r2SCAN + T-matrix and Boltzmann transport predicts that Y on C's site in 4H-SiC [P63mc] (4H polytype, quasi-cubic (k) C site, charge +3, Y relaxed off the site, like an interstitial beside a vacancy, no free-carrier scattering, 1e20 defects/cm³) (remark: this method missed its lab check on dopants that give free carriers; the defect's scattering is probably a little low) has a mean phonon-defect scattering rate (2 THz) of 1.4 ns⁻¹, a mean phonon-defect scattering rate (3 THz) of 17 ns⁻¹, a mean phonon-defect scattering rate (4 THz) of 380 ns⁻¹, a mean phonon-defect scattering rate (6 THz) of 220 ns⁻¹, a mean phonon-defect scattering rate (8 THz) of 250 ns⁻¹ and a mean phonon-defect scattering rate (12 THz) of 250 ns⁻¹.